Calculated properties

tetragonal CaRhCoP₂ (I4̄m2)
functional: GGA-PBEsol
magnetic moment: 0.11 μ_B/atom

trigonal CoPbO₆At (P312), neutral F in an interstitial position, 27-atom host supercell, chemical potentials taken from the elemental phases
functional: r²SCAN
defect formation energy: -0.57 eV